Al substituting for Co in Co2FeSi (Fm-3m) (1 in 16) was studied in PBEsol, where its electronic density of states near the Fermi level (within about 0.4 eV) equals 1.088 states/eV per atom, its spin polarization ratio near the Fermi energy equals -66.67 %, its total magnetization of the cell equals 39.98 Bohr magnetons and its largest local spin magnetic moment μ_spin equals 2.703 Bohr magnetons.